Computed values

Q: What does r²SCAN+rVV10 give for Zn3In2F8 (No. 12) (300 K)?
A: The lattice thermal conductivity (c) is 2.2 W/(m K).

Task: estimate the r2SCAN result for bismuth phosphate (No. 11) (600 K).
Answer: frequency below which heat is carried in 100 nm grains (50%) 61 cm-1 and frequency below which heat is carried in 100 nm grains (90%) 530 cm-1

Task: estimate the r2SCAN result for KTaB2O6 (Pmn21) (remark: has imaginary modes).
Answer: most imaginary phonon frequency -48 cm-1, highest phonon frequency 1537 cm-1 and highest longitudinal phonon frequency at gamma 1537 cm-1

Q: What does r²SCAN+U give for Fe3BO6 (No. 62)?
A: The rms displacement along one axis at 0 K (Fe) is 0.038 Å, the rms displacement along one axis at 0 K (B) is 0.050 Å and the rms displacement along one axis at 0 K (O) is 0.052 Å.

Q: What does r²SCAN + spin-orbit coupling give for free carriers (electrons) in Ca5Ta4O15 (No. 164)?
A: The Seebeck coefficient at 600 K (doping 1e+18 per cm³) is -663 μV/K, the Seebeck coefficient at 600 K (doping 1e+19 per cm³) is -466 μV/K, the Seebeck coefficient at 600 K (doping 1e+20 per cm³) is -278 μV/K and the Seebeck coefficient at 600 K (doping 1e+21 per cm³) is -124 μV/K.

Task: estimate the HSE06 result for magnesium pyrosulfate (No. 2).
Answer: electronic permittivity 2.20, refractive index 1.48, birefringence 0.036, reflectance below the gap 0.038 and electronic polarisability 9.19 Å³ per formula unit

Q: What does r2SCAN give for yavapaiite-type BaGe(PO4)2?
A: The rms displacement along one axis at 298 K (Ba) is 0.094 Å, the rms displacement along one axis at 298 K (Ge) is 0.063 Å, the rms displacement along one axis at 298 K (P) is 0.064 Å and the rms displacement along one axis at 298 K (O) is 0.090 Å.

Q: What does HSE06 + spin-orbit coupling give for HfZnPN (No. 166)?
A: The undoped Seebeck coefficient (a, 600 K) is 220 μV/K, the undoped Seebeck coefficient (a, 900 K) is 157 μV/K, the undoped Seebeck coefficient (c, 600 K) is -188 μV/K and the undoped Seebeck coefficient (c, 900 K) is -149 μV/K.